## ZrCl4 adsorbed on hydroxylated α-quartz SiO2(0001) with 9.7 geminal OH groups per nm², 0.70 intact molecules per nm²
r2SCAN+rVV10 results
deformation energy of the substrate: 0.91 eV
deformation energy of the adsorbate: 1.03 eV
E_int between the deformed adsorbate and surface: -3.12 eV
change in nonlocal dispersion energy on adsorption: -0.44 eV
zero-point energy change upon adsorption (ΔZPE): 0.03 eV
top harmonic vibrational wavenumber of the adsorbate: 395 cm-1

## amorphous InGaZnO4, O atom (bonded to 2 In, 1 Ga and 1 Zn at 2.02 to 2.16 Å), defect-free, quenched sample 6
r2SCAN results
remark: such values missed their lab check; a learned potential made the glass
nuclear quadrupole coupling constant C_Q of ¹⁷O: -3.05 MHz
asymmetry parameter of the nuclear quadrupole interaction: 0.26